Calculated properties

gaseous Hf(NiPr2)(OMe)3⁻, doublet, anion of: (diisopropylamido)trimethoxohafnium by ωB97X-D3(BJ) (remark: the ion is at best metastable) → lowest Hirshfeld spin population on any one OMe ligand 0.02, highest sum of Hirshfeld atomic spin populations over one methoxido ligand 0.11